DFT results

At the HISS level, V_In near the interface of coherently strained In0.5Ga0.5As on InP(001) (3.7 Å into the InP from interface 1, site bonded to 4 P) (remark: one site in one model; shallow levels aren't counted; the defect moves or rebonds away from this site) shows a charge state with minimum formation energy at the In0.5Ga0.5As VBM of 1 e and a favored charge state under n-type-limit conditions, E_F = E_C of In0.5Ga0.5As of -3 e.